DFT results

amorphous InGaZnO4 quenched at 3 K/ps, O atom (bonded to 2 In, 1 Ga and 1 Zn; 2.53 Å from the defect) at an O vacancy holding one H (charge -1; as H on metal; the missing O was bonded to 1 In and 2 Ga; nearest metals Ga at 1.6 Å, In at 1.6 Å, Ga at 2.2 Å, In at 3.1 Å and Ga at 3.6 Å)
functional: r²SCAN
remark: not checked against measurements; a learned potential made the glass; metals trap two of the electrons, and in HSE06 such forms are almost never as stable as charge +1; without the cell's charged background, about 0.2 eV higher per unit of positive charge; with the core hole its sign may differ
initial-state O 1s binding-energy shift (relative to its element's mean in the defect-free film): -0.06 eV
initial-state O 1s binding-energy shift (relative to the same atom without the defect): -0.28 eV

SiGe (F-43m) with Bi on 6.25% of the Ge sites (1.5×10²¹ cm⁻³), ordered alloy, periodic array of neutral dopants, at the undoped r2SCAN lattice, no spin-orbit coupling
functional: LAK on r²SCAN geometries
remark: the same calculation in HSE06 missed its lab check; the sampled k-points may miss some valleys
optical effective mass of the electrons: 0.400 m_e
unscreened plasma energy: 2.25 eV

isolated K atom on suspended single-layer h-BN containing a hexavacancy (one hexagonal ring removed)
functional: RPBE on r²SCAN+rVV10 geometries
remark: not checked against measurements; the saddle is unconfirmed; leaving the opening costs more
barrier to pass through the sheet from where it lands: 0.00 eV

[Zn(CHO2)(H2O)5]⁺ dissolved in water, octahedral, singlet, ligand bound by 1 carboxyl O; ligand, in any protonation state: formate
functional: ωB97M-V/SMD//B3LYP-D4 with 12 explicit outer waters
total intrinsic atomic orbital charge on the outer waters: 0.36 e

polar orthorhombic (Pca21) HfO2 with In on 6.25% of the cation sites and compensating vacancies on 1.56% of the O sites, stress-free, one quasi-random Hf30In2O63 cell, lowest unconstrained path found for polarization reversal in 32 formula units
functional: r²SCAN+rVV10
volume per cation site (at the transition state): 33.35 Å³
calculated band gap (at the transition state): 4.24 eV

Cl-loss channel forming Ta(SiCl3)Cl3⁻ in DEA to gaseous Ta(SiCl3)Cl4
functional: PBE0-D3(BJ)//ωB97X-D3(BJ)
remark: not checked against measurements
thermochemical threshold energy at 0 K: 1.07 eV

gas-phase dissociative ionization e⁻ + Hf(NMe2)2(NEtMe) → Hf(NMe2)2 + NEtMe⁺ (rearranged) + 2 e⁻
functional: ωB97M-V//ωB97X-D3(BJ)
remark: not checked against measurements
thermochemical threshold energy at 0 K: 8.80 eV

amorphous Al2O3 surface with an OH density of 7.2 nm⁻², reaction O-H* + Ru(EtCp)2 → O-Ru(EtCp)* + EtCpH (Ru(EtCp)2 = bis(ethylcyclopentadienyl)ruthenium) at a full inhibitor layer of acetylacetone (enol) (bound by Hacac + OH* → C5H7O2* + H2O; 3.6 per nm²), less one molecule per cell,, 1.11 nm² supercell
functional: optB88-vdW//r²SCAN+rVV10
remark: not checked against measurements; an unconfirmed saddle; one patch of a glass that a learned potential made; the slab has a lower form
transition-state energy (relative to the separated reactants): 1.78 eV
activation barrier (from the adsorbed state): 2.72 eV
shift of the transition-state energy by the inhibitor (inhibited less uninhibited surface, each at its best site): 1.24 eV

wurtzite GaN, Ga_{N} defect, charge +3, spin 1/2, about Cs symmetry, nucleus: Ga with 3 N at 1.88 to 1.93 Å and 1 Ga at 2.38 Å, 2.38 Å from the atom with the most spin
functional: HSE06
remark: this charge is never the stable one
quadrupole coupling eQVzz/h of ⁶⁹Ga: 53.4 MHz
field-gradient asymmetry η: 0.26
net spin on the atom (in its Voronoi cell): 0.111 electrons
net s spin on the atom (in its PAW sphere): 0.007 electrons
net p spin on the atom (in its PAW sphere): 0.060 electrons
net d spin on the atom (in its PAW sphere): 0.018 electrons

gas-phase dipolar dissociation e⁻ + AlH3(OH2) → AlH3⁻ + H2O⁺ + e⁻
functional: B2GP-PLYP-D3(BJ)//ωB97X-D3(BJ)
remark: not checked against measurements
thermochemical threshold energy at 0 K: 12.94 eV

beta-Si3N4 (space group P63/m), Re on Si's site, charge -1, atom: N with 2 Si at 1.66 to 1.67 Å and 1 Re at 1.99 Å, 2.0 Å from the defect
functional: PBEsol ΔSCF on r²SCAN geometries
remark: such values missed their lab check
core-level N 1s binding-energy shift (relative to the same site in the perfect crystal): -1.48 eV
core-level N 1s binding-energy shift (relative to the mean over N's sites in the perfect crystal): -1.38 eV

In-Ga-Zn oxide (amorphous, 3:1:2 metal atomic ratio), O atom (bonded to 1 In, 1 Ga and 1 Zn at 1.82 to 2.08 Å), quenched sample no. 3, free of defects
functional: LAK on r²SCAN geometries
remark: such values missed their lab check; a learned potential made the glass
quadrupole coupling C_Q of ¹⁷O: 4.39 MHz

HCHO on amorphous HfO2 with 6.7 OH/nm², undissociated, 0.84 molecules/nm²
functional: HSE06-D3//r²SCAN+rVV10
remark: not checked against measurements; one small patch, and a learned potential made the glass; at best metastable, as a reacted form is lower in r2SCAN+rVV10; a bond of the surface opens
adsorption energy (negative if bound): -0.92 eV

bare Ru(0001) slab, reaction AlMe3 → AlMe2* + Me* (AlMe3 = trimethylaluminium) at a full inhibitor layer of acetic acid (bound by AcOH → C2H3O2* + ½ H2; 7.6 per nm²), 1.57 nm² supercell
functional: optB88-vdW//r²SCAN+rVV10
remark: not checked against measurements; from a constrained structure, not a true saddle; the inhibitors move aside, over an unknown barrier
transition-state energy (relative to the separated reactants): 2.73 eV
activation barrier (from the adsorbed state): 3.50 eV

gas-phase reaction SnEt4 + HF → SnEt3F + C2H6
functional: PBE0-D3(BJ)
remark: not checked against measurements; the barrier from the reactants' complex may be much higher
activation enthalpy at 298 K (one step, from separated reactants): 75.2 kJ/mol
activation entropy at 298 K and 1 bar (one step, from separated reactants): -140 J/(mol K)

cyclo[C(CHC)CHCHCHCH] adsorbed on Ni(111)
functional: rev-vdW-DF2
shortest bond from adsorbate C to surface Ni: 1.83 Å
longest C-C bond length within the adsorbate: 1.47 Å